Computed values

We ran r²SCAN+rVV10 on the polar o-phase of ZrO₂ (Pca2_1) with Sn substituting 6.25% of the cations and 3.12% of the O sites left vacant without charge compensation (fully relaxed Zr₃₀Sn₂O₆₂ supercell, one special quasi-random structure) (remark: not checked against measurements) and found that its a-axis lattice constant is 5.292 Å, its b-axis lattice constant is 5.046 Å and its c-axis length is 5.100 Å.

We ran HSE06 on r²SCAN geometries on an In atom (bonded to 6 O; 3.61 Å from the defect) at an O vacancy holding one H (charge -1; as H on metal; the missing O was bonded to 4 In; nearest metals In at 2.2 Å, In at 2.2 Å, In at 2.2 Å, In at 2.3 Å and In at 3.6 Å) in a-In–Ga–Zn–O with cation ratio In:Ga:Zn = 10:1:1 (remark: such values missed their lab check, which had only other elements; a learned potential made the glass; it may ionize in a larger cell; metals trap two of the electrons, and in HSE06 such forms are almost never as stable as charge +1; the sign means little, as η is near 1) and found that its ¹¹⁵In NQCC (C_Q) is 124 MHz.

We ran rev-vdW-DF2 on the reaction SiH2Cl* → SiH2* + Cl* on Si/Ti-terminated C54-TiSi2(131) (axes a < b < c) (remark: not checked against measurements) and found that its ΔEr (each adsorbed species calculated separately) is -0.92 eV.

When the gas-phase dissociative electron attachment e⁻ + Si(NH2)(NMe2)2 → Si(NMe2)2 + NH2⁻ is calculated with PBE0-D3(BJ)//ωB97X-D3(BJ) (remark: not checked against measurements), the 0 K thermochemical threshold energy is 2.04 eV.

When the dissociation of adsorbed MoOCl₄ into adsorbed MoCl₄ and O on NH-precovered Mo(110) (10.7 NH per nm²) (surface cell area 1.12 nm²) is calculated with harmonic transition-state theory on optB88-vdW//rev-vdW-DF2 (remark: the same calculation in rev-vdW-DF2 missed its lab check on clean surfaces' barriers; the layer rearranges into a higher form than its reference, and a lower one may exist; may be too fast, as any rise to the separated fragments isn't counted), the lg(k_fwd/s⁻¹) at 200 °C is 5.5, the lg(k_fwd/s⁻¹) at 300 °C is 6.8, the lg(k_fwd/s⁻¹) at 400 °C is 7.7 and the log10(sr) at 300 °C, with sr the reactive sticking coefficient without blocking by the layer is 0.0.

We ran r²SCAN+rVV10 on the reaction APTES → C9H22NO3Si* + H* (by C-H scission, with the H going to the surface's N; APTES = (3-aminopropyl)triethoxysilane) on bare TiN(100) (1.16 nm² cell) (remark: not checked against measurements) and found that its reaction energy to the adsorbed products, relative to the separated reactants is -2.05 eV.

We ran r²SCAN+rVV10 on an unsupported c-ZrO₂(111) film (P-43m, 5 cation layers) (at +1.5% biaxial strain, bare, held to its symmetry) (remark: not checked against measurements; keeps its phase only while its symmetry is held) and found that its surface energy γ (mean of both faces, relative to the equally strained crystal) is 1.50 J m⁻², its total energy minus that of the strain-free bulk P21/c structure is 537.2 meV per cation, its energy relative to the most stable structure found for this film is 25 meV per cation and its absolute vacuum-level difference between the two surfaces is 0.08 eV.

When a surface Hf atom (bonded to 7 O, and to O of the adsorbate; 1.5 Å below the adsorbate-free surface's top heavy atom) beside reacted H2O2 (split into HO2 (on Hf) and H (on O)) on bare monoclinic HfO2(-111) (coverage 0.76 per nm²) is calculated with PBEsol ΔSCF on r²SCAN+rVV10 geometries (remark: its lab check passed, but had no case like this; other products may be lower; less sure for a transition metal in a compound), the Hf 4f7/2 chemical shift referenced to the substrate's own Hf 4f7/2 line is 0.15 eV.